Simulation summary

The neutral N vacancy (VN) (site 2 of 3) in W2Ta3N5 [P-6m2, hexagonal] (40-atom cell) was studied in DFT-PBEsol, where its mean density of states in a window of roughly ±0.4 eV centred on EF equals 0.317 states/eV per atom.
Cu2CaO3 [Pmmn, orthorhombic] was studied in HISS, where its mean density of states in a window of roughly ±0.4 eV centred on EF equals 0.174 states/eV per atom.